Relaxed structures from a DFT study of a Si vacancy near the interface of nitrided SiO2 on the polar faces of 4H-SiC

They can include metastable forms and reference structures, such as a clean host or a free molecule. Learned potentials proposed many of the starting structures, and made any amorphous part.

A periodic cell (C83H3N13O62Si121), relaxed in r2SCAN:
282
Lattice="11.0972 0 0 -0.4268 11.089 0 -0.4669 -0.38 26.8402" pbc="T T T"
C 7.999 0.705 0.543
C 2.036 2.064 0.712
C 3.302 7.293 0.696
C 0.232 7.941 0.654
C 10.141 2.956 0.775
C 6.353 6.52 0.764
N 5.015 1.38 0.93
C 1.226 5.061 0.86
N 8.393 8.795 0.894
N 5.425 9.57 0.888
N 2.464 10.254 0.943
N 10.565 10.976 0.871
N 7.103 3.608 0.975
N 4.203 4.288 0.976
N 9.258 5.831 1.006
Si 9.75 1.131 1.296
Si 5.042 7.853 1.296
Si 2.007 8.555 1.33
Si 10.07 9.302 1.285
Si 7.142 10.019 1.259
Si 1.587 0.328 1.355
Si 6.693 1.902 1.357
Si 3.765 2.592 1.365
Si 0.768 3.336 1.421
Si 8.788 4.138 1.428
Si 5.852 4.778 1.44
Si 2.953 5.518 1.427
Si 8.062 7.085 1.41
Si 4.148 10.766 1.374
Si -0.148 6.255 1.458
C 9.745 1.285 3.136
C 10.288 9.12 3.117
C 1.593 0.385 3.247
C 6.713 1.858 3.249
C 4.993 7.768 3.208
C 2.015 8.494 3.227
C 6.96 9.981 3.155
C 3.719 2.597 3.263
C 0.756 3.345 3.29
C 8.835 4.09 3.298
C 5.86 4.83 3.307
C 2.888 5.566 3.296
C -0.111 6.286 3.312
C 7.984 7.057 3.284
C 4.136 10.741 3.261
Si 6.279 0.158 3.906
Si 3.286 0.88 3.898
Si 0.298 1.588 3.881
Si 8.412 2.327 3.889
Si 5.431 3.092 3.903
Si 2.459 3.833 3.914
Si 10.548 4.555 3.92
Si 7.559 5.329 3.925
Si 4.584 6.059 3.912
Si 1.595 6.79 3.907
Si 9.686 7.555 3.906
Si 6.715 8.297 3.888
Si 3.723 9.011 3.873
Si 0.73 9.757 3.874
C 6.256 0.141 5.797
C 3.28 0.876 5.793
C 0.294 1.606 5.774
C 8.403 2.353 5.781
C 5.428 3.093 5.793
C 2.443 3.834 5.798
C 10.545 4.568 5.8
C 7.553 5.325 5.806
C 4.573 6.059 5.799
C 1.584 6.791 5.798
C 9.683 7.533 5.79
C 6.679 8.272 5.785
C 3.706 9.004 5.78
C 0.722 9.738 5.771
C 8.796 10.47 5.95
Si 1.571 0.371 6.399
Si 9.679 1.118 6.372
Si 6.701 1.86 6.422
Si 3.722 2.601 6.415
Si 0.73 3.333 6.404
Si 8.829 4.084 6.404
Si 5.848 4.823 6.425
Si 2.869 5.561 6.417
Si -0.132 6.302 6.407
Si 7.974 7.049 6.423
Si 4.982 7.778 6.425
Si 2.001 8.513 6.421
Si 10.113 9.249 6.395
Si 7.095 9.991 6.408
Si 4.126 10.731 6.42
C 1.575 0.365 8.281
C 9.682 1.104 8.278
C 6.699 1.862 8.311
C 3.726 2.603 8.294
C 0.73 3.336 8.289
C 8.821 4.089 8.28
C 5.842 4.821 8.314
C 2.87 5.561 8.298
C -0.139 6.307 8.287
C 7.974 7.044 8.315
C 4.981 7.774 8.317
C 1.998 8.51 8.322
C 10.114 9.256 8.312
C 7.103 9.989 8.322
C 4.127 10.726 8.318
Si -0.125 -0.107 8.933
Si 7.976 0.626 8.935
Si 4.989 1.366 8.944
Si 2.027 2.078 8.89
Si 10.088 2.842 8.867
Si 7.125 3.593 8.939
Si 1.157 5.093 8.892
Si 9.262 5.805 8.934
Si 6.264 6.546 8.949
Si 8.402 8.772 8.941
Si 4.137 4.326 8.952
Si 3.278 7.277 8.961
Si 0.287 8.017 8.954
Si 5.401 9.491 8.958
Si 2.419 10.235 8.958
C 10.08 2.835 10.72
C -0.117 -0.098 10.842
C 7.98 0.633 10.836
C 4.985 1.366 10.84
C 2.038 2.068 10.753
C 7.131 3.597 10.835
C 1.158 5.105 10.755
C 9.265 5.801 10.838
C 6.268 6.545 10.846
C 8.407 8.779 10.838
C 4.14 4.328 10.862
C 3.271 7.27 10.87
C 0.273 8.016 10.865
C 5.402 9.483 10.858
C 2.415 10.229 10.871
Si 0.726 3.334 11.158
Si 9.702 1.143 11.441
Si 6.692 1.873 11.448
Si 8.858 4.064 11.444
Si 7.983 7.047 11.444
Si 1.582 0.395 11.508
Si 3.697 2.6 11.469
Si 5.858 4.822 11.486
Si 2.837 5.54 11.497
Si -0.128 6.275 11.495
Si 4.977 7.75 11.502
Si 1.977 8.496 11.495
Si 10.111 9.28 11.481
Si 7.111 9.998 11.461
Si 4.13 10.727 11.472
C 0.726 3.328 12.884
C 9.719 1.171 13.341
C 6.677 1.884 13.318
C 7.992 7.058 13.309
C 3.682 2.611 13.38
C 8.895 4.05 13.364
C 5.898 4.832 13.402
C 2.818 5.503 13.437
C 4.961 7.723 13.425
C 1.961 8.487 13.381
C 10.106 9.313 13.392
C 7.103 10.009 13.35
C 4.129 10.714 13.363
C 1.585 0.418 13.501
C -0.134 6.253 13.452
Si 0.351 1.839 13.908
Si 8.4 2.359 13.934
Si 2.206 3.736 13.9
Si -0.381 4.383 13.911
Si 7.656 5.332 13.934
Si 3.678 8.985 13.939
Si 6.249 0.16 13.956
Si 3.327 0.889 14.019
Si 5.416 3.128 13.999
Si 9.671 7.585 13.965
Si 6.692 8.264 13.981
Si 8.798 10.554 13.953
Si 4.546 5.964 14.066
Si 1.562 6.735 14.092
Si 0.711 9.746 14.079
C 0.728 3.3 15.205
O 7.95 5.454 15.549
H 6.706 8.257 15.463
O 3.633 0.971 15.645
O 8.384 2.192 15.575
O 3.483 8.95 15.563
O 8.55 10.739 15.59
N 6.296 0.41 15.702
O 4.549 5.683 15.708
N 9.501 7.779 15.678
N 5.372 3.105 15.761
N 0.729 9.435 15.829
N 1.632 6.804 15.872
Si 7.919 0.754 16.204
Si 5.053 1.466 16.305
H 0.713 3.274 16.294
Si 2.129 8.448 16.304
Si 8.987 6.322 16.44
Si 5.012 4.498 16.742
O 10.36 5.448 16.707
Si -0.628 8.781 16.709
Si 0.611 6.262 17.186
O 6.129 5.171 17.721
O 0.027 7.689 17.734
O 7.916 0.868 17.783
O 3.917 3.936 17.843
O 8.231 6.772 17.766
O 2.586 8.443 17.832
O 9.75 9.692 17.838
O 4.905 1.52 17.923
Si 6.881 6.346 18.534
O 1.167 5.661 18.608
O 5.964 7.673 18.697
O 0.296 0.644 18.824
Si 4 2.596 18.766
O 2.518 1.998 18.986
Si 10.015 10.474 19.225
Si 7.626 0.388 19.29
O 6.038 10.338 19.338
Si 2.474 8.861 19.373
O 2.093 10.431 19.406
Si 1.727 0.745 19.584
Si 5.543 8.833 19.75
O 9.014 -0.225 19.804
O 7.443 5.805 19.942
Si 0.693 6.376 20.028
O 3.954 8.769 20.002
O 7.411 1.74 20.145
O 10.153 6.214 20.126
O 1.435 7.84 20.1
O 4.638 2.818 20.226
O -0.373 9.806 20.561
Si 8.813 5.52 20.759
O 8.938 3.892 20.873
O 1.402 0.872 21.181
O 6.231 8.438 21.151
Si 7.928 2.709 21.349
O 1.219 5.645 21.382
Si 5.139 2.621 21.747
Si 0.21 10.668 21.833
O 6.559 3.387 21.916
O 5.445 1.075 22.153
O 8.576 6.143 22.221
O 7.591 10.424 22.158
O 8.664 1.83 22.498
Si 6.603 9.203 22.508
O 10.524 0.022 22.783
O 3.995 3.124 22.756
O 1.271 9.904 22.793
Si 8.971 0.319 23.003
Si 1.309 5.78 22.986
O 5.306 9.81 23.251
O 2.357 6.922 23.441
Si 5.283 0.241 23.532
Si 7.737 6.614 23.497
O 7.334 8.165 23.462
O 1.842 4.375 23.551
O 6.412 5.7 23.675
O -0.092 6.127 23.701
O 3.721 0.232 23.863
Si 3.195 3.663 24.042
Si 2.042 10.359 24.153
O 8.619 0.003 24.569
O 4.602 7.321 24.684
O 6.142 0.87 24.776
O 4.21 4.682 24.785
Si 5.307 5.864 24.832
O 8.654 6.55 24.808
Si 3.005 7.526 24.785
O 2.584 9.061 24.927
O 1.512 0.131 25.121
O 2.66 2.533 25.069
Si 10.143 6.053 25.07
O -0.043 2.161 25.194
O 8.278 2.366 25.334
O 9.991 4.472 25.432
Si 7.605 0.866 25.51
Si 1.431 1.654 25.676
Si 9.743 2.916 25.801
O 2.553 6.703 26.119
O -0.247 7.138 26.089
O 6.138 5.873 26.212
H 0.804 4.689 26.61

A periodic cell (C83H3N13O62Si121, charge +1, net moment 1 μB), relaxed in r2SCAN:
282
Lattice="11.0972 0 0 -0.4268 11.089 0 -0.4669 -0.38 26.8402" pbc="T T T"
C 7.978 0.697 0.473
C 2.013 2.058 0.72
C 3.25 7.284 0.696
Si 7.072 9.993 0.743
C 10.1 2.901 0.837
C 6.321 6.49 0.757
C 0.156 7.96 0.752
N 5.413 9.556 0.844
N 4.987 1.357 0.922
C 1.18 5.057 0.887
N 8.321 8.829 0.92
N 2.437 10.239 0.943
N 10.542 10.964 0.903
N 7.072 3.566 0.99
N 4.171 4.274 0.978
N 9.208 5.815 1.05
Si 5 7.805 1.286
Si 1.577 0.326 1.368
Si 9.726 1.08 1.358
Si 6.66 1.861 1.352
Si 3.739 2.581 1.367
Si 0.745 3.321 1.445
Si 5.821 4.745 1.444
Si 2.917 5.504 1.438
Si 8.005 7.057 1.442
Si 1.963 8.545 1.351
Si 10.02 9.34 1.397
Si 4.106 10.761 1.368
Si 8.752 4.107 1.462
Si -0.195 6.25 1.502
C 6.742 1.719 3.23
C 4.955 7.756 3.189
C 1.945 8.488 3.236
C 4.131 10.685 3.239
C 1.592 0.376 3.253
C 9.693 0.937 3.311
C 3.719 2.57 3.259
C 0.731 3.328 3.305
C 8.818 4.041 3.318
C 5.854 4.792 3.305
C 2.862 5.552 3.301
C -0.169 6.321 3.344
C 7.935 7.133 3.293
C 10.016 9.405 3.333
Si 6.281 -0.031 3.901
Si 3.298 0.853 3.899
Si 0.317 1.585 3.908
Si 8.416 2.257 3.919
Si 5.441 3.027 3.904
Si 2.451 3.813 3.924
Si 10.528 4.561 3.941
Si 7.541 5.324 3.938
Si 4.571 6.034 3.913
Si 1.562 6.778 3.925
Si 9.641 7.608 3.949
Si 6.61 8.377 3.907
Si 3.664 8.976 3.867
Si 0.715 9.76 3.905
C 9.234 10.599 4.016
C 8.925 10.504 5.57
C 6.286 0.112 5.781
C 3.308 0.857 5.786
C 0.327 1.608 5.785
C 8.417 2.334 5.794
C 5.447 3.07 5.784
C 2.46 3.824 5.8
C 10.55 4.561 5.81
C 7.561 5.319 5.806
C 4.585 6.052 5.792
C 1.586 6.78 5.806
C 9.683 7.538 5.814
C 6.692 8.271 5.787
C 3.713 8.986 5.769
C 0.75 9.731 5.784
Si 1.598 0.364 6.413
Si 9.717 1.106 6.379
Si 6.717 1.839 6.421
Si 3.739 2.586 6.416
Si 0.748 3.333 6.418
Si 8.836 4.073 6.413
Si 5.857 4.81 6.424
Si 2.88 5.554 6.423
Si -0.13 6.297 6.422
Si 7.98 7.041 6.433
Si 4.994 7.772 6.43
Si 2.015 8.5 6.434
Si 10.138 9.262 6.399
Si 7.174 9.996 6.351
Si 4.15 10.707 6.419
C 1.6 0.359 8.284
C 9.704 1.089 8.258
C 6.716 1.849 8.303
C 3.744 2.594 8.289
C 0.747 3.332 8.291
C 8.834 4.079 8.279
C 5.855 4.811 8.307
C 2.886 5.556 8.297
C -0.127 6.303 8.291
C 7.987 7.037 8.316
C 5 7.769 8.311
C 2.016 8.503 8.324
C 10.127 9.263 8.292
C 7.167 9.993 8.261
C 4.153 10.716 8.307
Si -0.103 -0.111 8.937
Si 8.003 0.62 8.928
Si 5.008 1.357 8.943
Si 2.046 2.074 8.895
Si 10.104 2.829 8.865
Si 7.139 3.582 8.939
Si 1.172 5.09 8.899
Si 9.275 5.796 8.94
Si 6.28 6.537 8.95
Si 8.427 8.767 8.937
Si 5.445 9.49 8.931
Si 4.152 4.319 8.953
Si 3.296 7.272 8.966
Si 0.299 8.017 8.952
Si 2.443 10.226 8.962
C 10.096 2.828 10.713
C -0.098 -0.102 10.839
C 8 0.627 10.825
C 5.002 1.36 10.834
C 2.055 2.064 10.752
C 7.147 3.59 10.829
C 1.174 5.102 10.756
C 9.28 5.794 10.837
C 6.284 6.538 10.84
C 8.426 8.774 10.829
C 5.432 9.481 10.834
C 4.155 4.322 10.858
C 3.289 7.266 10.867
C 0.287 8.014 10.859
C 2.436 10.223 10.868
Si 0.741 3.329 11.159
Si 9.72 1.137 11.441
Si 6.71 1.866 11.444
Si 8.874 4.057 11.443
Si 7.999 7.043 11.442
Si 1.601 0.39 11.51
Si 3.715 2.595 11.47
Si 5.874 4.816 11.484
Si 2.854 5.535 11.499
Si -0.113 6.272 11.496
Si 4.998 7.748 11.495
Si 1.993 8.49 11.495
Si 10.128 9.276 11.482
Si 7.133 9.995 11.458
Si 4.154 10.72 11.465
C 0.742 3.324 12.883
C 9.735 1.167 13.337
C 6.694 1.879 13.312
C 8.007 7.055 13.305
C 7.12 10.006 13.344
C 3.699 2.606 13.376
C 8.91 4.046 13.361
C 5.914 4.828 13.395
C 2.834 5.499 13.434
C -0.12 6.25 13.449
C 4.978 7.722 13.415
C 1.976 8.481 13.378
C 10.122 9.309 13.39
C 4.148 10.707 13.355
C 1.602 0.412 13.498
Si 0.367 1.834 13.908
Si 8.416 2.355 13.931
Si 2.222 3.731 13.899
Si -0.366 4.379 13.91
Si 7.671 5.328 13.931
Si 3.693 8.979 13.937
Si 6.265 0.156 13.953
Si 3.345 0.883 14.014
Si 5.433 3.125 13.995
Si 9.685 7.581 13.966
Si 6.708 8.261 13.977
Si 8.814 10.55 13.951
Si 4.562 5.962 14.057
Si 1.575 6.728 14.094
Si 0.727 9.74 14.08
C 0.743 3.296 15.205
O 7.958 5.452 15.546
H 6.718 8.255 15.458
O 3.65 0.966 15.639
O 8.4 2.19 15.57
O 3.496 8.939 15.56
O 8.564 10.737 15.587
N 6.311 0.409 15.697
O 4.565 5.687 15.698
N 9.511 7.778 15.678
N 5.387 3.106 15.756
N 0.745 9.428 15.829
N 1.638 6.793 15.874
Si 7.933 0.754 16.199
Si 5.068 1.467 16.302
H 0.728 3.271 16.294
Si 2.143 8.435 16.304
Si 8.991 6.322 16.442
Si 5.019 4.501 16.734
O 10.362 5.447 16.715
Si -0.617 8.78 16.709
Si 0.615 6.259 17.193
O 6.125 5.178 17.722
O 0.036 7.691 17.736
O 7.924 0.872 17.778
O 3.913 3.94 17.823
O 8.226 6.776 17.763
O 2.604 8.414 17.832
O 9.759 9.695 17.835
O 4.916 1.528 17.919
Si 6.871 6.36 18.528
O 1.154 5.663 18.628
Si 3.994 2.602 18.747
O 5.954 7.689 18.694
O 0.278 0.662 18.832
O 2.515 1.996 18.957
Si 10.007 10.481 19.221
Si 7.621 0.394 19.28
O 6.029 10.35 19.338
Si 2.47 8.859 19.363
O 2.071 10.425 19.361
Si 1.725 0.746 19.56
Si 5.533 8.846 19.747
O 9.004 -0.226 19.803
O 7.42 5.833 19.949
Si 0.67 6.394 20.035
O 3.945 8.789 20.011
O 7.399 1.746 20.138
O 10.127 6.243 20.121
O 1.432 7.847 20.107
O 4.61 2.836 20.217
O -0.38 9.815 20.561
Si 8.794 5.541 20.751
O 8.916 3.912 20.862
O 1.434 0.866 21.167
O 6.22 8.453 21.155
Si 7.907 2.728 21.331
O 1.151 5.677 21.418
Si 5.112 2.635 21.732
Si 0.216 10.681 21.819
O 6.536 3.393 21.911
O 5.409 1.082 22.134
O 8.564 6.146 22.23
O 7.599 10.431 22.161
O 8.644 1.855 22.489
Si 6.604 9.216 22.506
O 10.535 0.066 22.767
O 3.978 3.134 22.762
O 1.257 9.908 22.8
Si 8.979 0.348 22.972
Si 1.274 5.796 23.016
O 5.318 9.83 23.271
Si 5.263 0.257 23.512
Si 7.708 6.618 23.49
O 2.353 6.922 23.454
O 7.327 8.178 23.474
O 1.809 4.38 23.559
O 6.359 5.734 23.662
O -0.095 6.155 23.798
O 3.711 0.233 23.883
Si 3.166 3.672 24.037
Si 2.023 10.365 24.156
O 8.627 0.059 24.552
O 6.127 0.915 24.751
O 4.171 4.694 24.795
Si 5.277 5.865 24.841
O 8.597 6.518 24.821
O 4.57 7.33 24.785
Si 2.966 7.531 24.807
O 2.559 9.07 24.944
O 1.49 0.139 25.127
O 2.636 2.543 25.075
Si 10.094 6.073 25.132
O -0.068 2.178 25.229
O 8.256 2.431 25.347
Si 7.598 0.936 25.446
O 9.973 4.493 25.533
Si 1.413 1.66 25.679
Si 9.728 2.926 25.851
O 2.455 6.713 26.129
O 6.131 5.836 26.215
O -0.397 7.206 26.175
H 0.755 4.694 26.637

A periodic cell (C83H3N13O62Si121, charge +1, net moment 1 μB), relaxed in r2SCAN:
282
Lattice="11.0972 0 0 -0.4268 11.089 0 -0.4669 -0.38 26.8402" pbc="T T T"
C 7.985 0.705 0.528
C 0.23 7.928 0.648
C 2.025 2.057 0.711
C 3.286 7.282 0.679
C 10.13 2.95 0.779
C 6.345 6.515 0.751
N 5.005 1.378 0.924
C 1.218 5.052 0.857
N 8.387 8.791 0.884
N 5.402 9.565 0.854
N 2.45 10.253 0.941
N 10.541 10.969 0.897
N 7.094 3.608 0.971
N 4.194 4.284 0.973
N 9.251 5.828 1.004
Si 7.116 10.016 1.214
Si 9.725 1.134 1.278
Si 6.682 1.903 1.346
Si 5.031 7.852 1.272
Si 2.003 8.556 1.318
Si 10.056 9.29 1.267
Si 1.576 0.327 1.356
Si 3.755 2.588 1.358
Si 0.762 3.328 1.418
Si 8.776 4.136 1.423
Si 5.842 4.776 1.434
Si 2.944 5.51 1.421
Si 8.054 7.079 1.4
Si 4.138 10.765 1.356
Si -0.154 6.24 1.454
C 9.728 1.333 3.139
C 10.305 9.065 3.118
C 6.932 9.978 3.099
C 1.579 0.381 3.25
C 6.704 1.864 3.242
C 4.979 7.765 3.19
C 1.999 8.487 3.213
C 4.13 10.739 3.248
C 3.711 2.594 3.258
C 0.752 3.34 3.288
C 8.824 4.1 3.296
C 5.852 4.83 3.302
C 2.88 5.563 3.291
C -0.114 6.273 3.308
C 7.976 7.058 3.277
Si 6.269 0.165 3.889
Si 3.282 0.88 3.898
Si 0.306 1.604 3.895
Si 8.386 2.361 3.899
Si 5.421 3.095 3.901
Si 2.455 3.832 3.914
Si 10.542 4.549 3.922
Si 7.548 5.332 3.925
Si 4.577 6.058 3.907
Si 1.589 6.782 3.908
Si 9.678 7.516 3.919
Si 6.703 8.293 3.868
Si 3.718 9.015 3.867
Si 0.737 9.758 3.892
C 6.268 0.143 5.782
C 3.287 0.876 5.79
C 0.304 1.611 5.778
C 8.405 2.359 5.784
C 5.43 3.095 5.79
C 2.448 3.836 5.797
C 10.547 4.567 5.8
C 7.554 5.328 5.804
C 4.577 6.063 5.793
C 1.587 6.791 5.797
C 9.688 7.53 5.793
C 6.689 8.279 5.768
C 3.711 9.005 5.771
C 0.733 9.736 5.776
C 8.834 10.481 5.952
Si 1.581 0.374 6.407
Si 9.694 1.137 6.387
Si 6.703 1.864 6.424
Si 3.727 2.603 6.417
Si 0.739 3.339 6.412
Si 8.831 4.09 6.411
Si 5.849 4.824 6.426
Si 2.875 5.563 6.419
Si -0.125 6.298 6.415
Si 7.976 7.049 6.424
Si 4.99 7.78 6.42
Si 2.012 8.509 6.427
Si 10.134 9.24 6.411
Si 7.102 9.993 6.405
Si 4.135 10.731 6.417
C 1.582 0.367 8.282
C 9.688 1.111 8.279
C 6.704 1.865 8.309
C 3.731 2.606 8.293
C 0.736 3.339 8.29
C 8.826 4.093 8.281
C 5.846 4.824 8.312
C 2.877 5.564 8.296
C -0.133 6.309 8.289
C 7.979 7.048 8.312
C 4.99 7.779 8.31
C 2.006 8.512 8.322
C 10.122 9.257 8.313
C 7.118 9.995 8.309
C 4.136 10.729 8.312
Si -0.117 -0.104 8.939
Si 7.984 0.631 8.939
Si 4.995 1.368 8.947
Si 2.034 2.081 8.896
Si 10.094 2.846 8.874
Si 7.13 3.595 8.943
Si 1.165 5.096 8.898
Si 9.267 5.807 8.94
Si 8.411 8.773 8.945
Si 4.144 4.329 8.955
Si 6.271 6.548 8.951
Si 3.288 7.279 8.964
Si 0.296 8.018 8.961
Si 5.413 9.494 8.956
Si 2.429 10.236 8.962
C 10.085 2.84 10.722
C -0.111 -0.094 10.843
C 7.986 0.636 10.835
C 4.99 1.369 10.839
C 2.043 2.071 10.755
C 7.137 3.601 10.835
C 1.164 5.109 10.757
C 9.27 5.805 10.839
C 6.273 6.548 10.844
C 8.413 8.783 10.837
C 4.146 4.331 10.861
C 3.279 7.273 10.868
C 0.279 8.019 10.866
C 5.41 9.487 10.853
C 2.422 10.232 10.87
Si 0.73 3.339 11.164
Si 9.707 1.147 11.447
Si 7.988 7.052 11.448
Si 1.587 0.398 11.515
Si 6.698 1.877 11.453
Si 3.703 2.604 11.475
Si 8.863 4.069 11.45
Si 5.863 4.826 11.49
Si 2.843 5.544 11.502
Si -0.123 6.279 11.502
Si 4.984 7.755 11.506
Si 1.983 8.499 11.5
Si 10.117 9.284 11.487
Si 7.117 10.003 11.466
Si 4.137 10.731 11.475
C 0.733 3.33 12.887
C 9.725 1.174 13.343
C 6.683 1.887 13.319
C 7.997 7.062 13.31
C 3.688 2.615 13.381
C 8.901 4.054 13.367
C 5.904 4.836 13.401
C 2.825 5.507 13.437
C 4.968 7.726 13.424
C 1.967 8.489 13.38
C 10.112 9.316 13.393
C 7.109 10.012 13.35
C 4.136 10.717 13.362
C 1.591 0.42 13.502
C -0.128 6.256 13.452
Si 0.357 1.842 13.914
Si 8.405 2.362 13.94
Si 2.212 3.74 13.906
Si -0.375 4.387 13.918
Si 7.661 5.335 13.938
Si 3.683 8.988 13.943
Si 6.254 0.164 13.961
Si 3.333 0.892 14.022
Si 5.422 3.132 14.005
Si 9.675 7.588 13.971
Si 6.698 8.268 13.985
Si 8.803 10.557 13.958
Si 4.551 5.967 14.069
Si 1.567 6.738 14.097
Si 0.716 9.748 14.085
C 0.734 3.303 15.209
H 6.709 8.261 15.466
O 3.639 0.974 15.645
O 8.39 2.195 15.578
O 7.952 5.458 15.551
O 3.486 8.952 15.564
O 8.554 10.742 15.592
N 6.301 0.414 15.703
O 4.553 5.686 15.708
N 9.502 7.783 15.68
N 5.377 3.109 15.763
N 0.735 9.435 15.83
N 1.636 6.804 15.871
Si 7.924 0.758 16.21
Si 5.058 1.47 16.31
H 0.719 3.277 16.298
Si 2.135 8.447 16.31
Si 8.989 6.325 16.445
Si 5.014 4.502 16.747
O 10.363 5.45 16.701
Si -0.625 8.783 16.713
Si 0.614 6.262 17.186
O 6.13 5.175 17.723
O 0.031 7.69 17.733
O 7.918 0.871 17.788
O 3.914 3.938 17.84
O 8.232 6.773 17.77
O 2.595 8.43 17.834
O 9.753 9.696 17.838
O 4.908 1.525 17.926
Si 6.88 6.351 18.537
O 1.167 5.658 18.607
O 5.963 7.678 18.697
O 0.29 0.651 18.832
Si 3.998 2.6 18.767
O 2.518 1.997 18.985
Si 10.013 10.476 19.227
Si 7.625 0.389 19.294
O 6.035 10.342 19.341
Si 2.475 8.859 19.374
O 2.083 10.427 19.39
Si 1.727 0.744 19.582
O 9.011 -0.229 19.808
Si 5.541 8.837 19.75
O 7.44 5.811 19.947
Si 0.693 6.375 20.026
O 3.953 8.775 20.008
O 7.41 1.741 20.15
O 10.152 6.216 20.125
O 1.437 7.837 20.102
O 4.634 2.828 20.226
O -0.375 9.802 20.561
Si 8.813 5.524 20.757
O 8.934 3.897 20.877
O 1.413 0.862 21.183
O 6.232 8.439 21.152
Si 7.926 2.713 21.35
O 1.214 5.64 21.381
Si 5.135 2.621 21.744
Si 0.21 10.664 21.83
O 6.556 3.382 21.925
O 5.43 1.071 22.145
O 8.58 6.148 22.223
O 7.584 10.431 22.163
O 8.665 1.836 22.502
Si 6.6 9.206 22.507
O 10.526 0.023 22.782
O 3.993 3.12 22.761
O 1.264 9.894 22.797
Si 8.974 0.324 22.996
Si 1.312 5.777 22.98
O 5.301 9.806 23.254
O 2.366 6.916 23.435
Si 5.272 0.238 23.522
Si 7.733 6.621 23.49
O 7.333 8.172 23.466
O 1.838 4.374 23.558
O 6.404 5.709 23.669
O -0.084 6.134 23.709
O 3.714 0.226 23.871
Si 3.192 3.661 24.041
Si 2.034 10.352 24.152
O 8.624 0.016 24.569
O 4.596 7.318 24.719
O 6.133 0.875 24.767
O 4.204 4.681 24.791
Si 5.304 5.859 24.829
O 8.647 6.546 24.807
Si 2.998 7.524 24.78
O 2.57 9.054 24.936
O 1.505 0.124 25.127
O 2.654 2.534 25.075
Si 10.136 6.051 25.06
O -0.052 2.157 25.198
O 8.265 2.38 25.337
O 9.992 4.475 25.445
Si 7.596 0.876 25.489
Si 1.425 1.649 25.668
Si 9.736 2.917 25.796
O 2.525 6.696 26.114
O -0.265 7.148 26.093
O 6.144 5.857 26.209
H 0.797 4.678 26.606
